HSE12 gives NiAs-type NiPo an electronic density of states near the Fermi level (within about 0.4 eV) of 0.381 states/eV per atom.

AM05 gives a neutral Ta-site vacancy (next to 8 Ru, 4 Ta and 2 Ti) in Ti₃Ta₂NbRu₆ (P4mm) (24-atom cell) an electronic density of states near the Fermi level (within about 0.4 eV) of 0.452 states/eV per atom.